DFT results

At the r²SCAN+rVV10 with HSE06 band edges level, zinc-blende ZnTe(111)A deposited on rhombohedral Bi2Te2S(0001), coincidence cell 2 shows a ΔEv (ZnTe relative to Bi2Te2S) of 0.828 eV and a ΔEc (ZnTe relative to Bi2Te2S) of 2.63 eV.
At the r²SCAN+rVV10 with HSE06 band edges level, P-421m BaSe3(001) on P21 HfZrO4(001) [ferroelectric hafnia (100)] shows a ΔEv (BaSe3 relative to HfZrO4) of 2.09 eV and a ΔEc (BaSe3 relative to HfZrO4) of -1.77 eV.
According to r²SCAN+rVV10 with HSE06 band edges, trigonal MgO2H2(0001) deposited on orthorhombic Si2N2O(110) has a ΔEv (MgO2H2 relative to Si2N2O) of -0.719 eV and a ΔEc (MgO2H2 relative to Si2N2O) of -0.826 eV.
At the r²SCAN+rVV10 with HSE06 band edges level, cubic SrF2(110) deposited on tetragonal LaOF(100), coincidence cell 2 shows a ΔEv (SrF2 relative to LaOF) of -2.94 eV and a ΔEc (SrF2 relative to LaOF) of -0.268 eV.
At the r²SCAN+rVV10 with HSE06 band edges level, cubic BaO(100) deposited on rhombohedral La4Ti3O12(10-14) shows a ΔEv (BaO relative to La4Ti3O12) of 0.232 eV and a ΔEc (BaO relative to La4Ti3O12) of -1.04 eV.
At the r²SCAN+rVV10 with HSE06 band edges level, rock-salt LiF(100) deposited on cubic ZnSe(100) shows a ΔEv (LiF relative to ZnSe) of -4.83 eV and a ΔEc (LiF relative to ZnSe) of 4.67 eV.
According to r²SCAN+rVV10 with HSE06 band edges, trigonal SnS2(0001) deposited on hexagonal InN(11-20), coincidence cell 3 has a ΔEv (SnS2 relative to InN) of -1.34 eV and a ΔEc (SnS2 relative to InN) of 0.262 eV.
According to r²SCAN+rVV10 with HSE06 band edges, Fm-3m SrO(100) on R-3m LiCoO2(10-14) has a ΔEv (SrO relative to LiCoO2) of 0.473 eV and a ΔEc (SrO relative to LiCoO2) of 0.995 eV.
At the r²SCAN+rVV10 with HSE06 band edges level, R-3c CaCO3(10-14) on R-3 Y6WO12(10-11) shows a ΔEv (CaCO3 relative to Y6WO12) of -0.238 eV and a ΔEc (CaCO3 relative to Y6WO12) of 2.48 eV.
According to r²SCAN+rVV10 with HSE06 band edges, hexagonal CdSe(0001)A deposited on α-Zn2SiO4(21-31), coincidence cell 3 has a ΔEv (CdSe relative to Zn2SiO4) of 1.97 eV and a ΔEc (CdSe relative to Zn2SiO4) of -1.43 eV.
According to r²SCAN+rVV10 with HSE06 band edges, Fm-3m K2SiF6(111) on P63/mmc MoS2(0001) has a ΔEv (K2SiF6 relative to MoS2) of -3.97 eV and a ΔEc (K2SiF6 relative to MoS2) of 4.78 eV.
At the r²SCAN+rVV10 with HSE06 band edges level, tetragonal LaOCl(001) deposited on cubic Mg3NF3(100) shows a ΔEv (LaOCl relative to Mg3NF3) of -3.06 eV and a ΔEc (LaOCl relative to Mg3NF3) of -2.94 eV.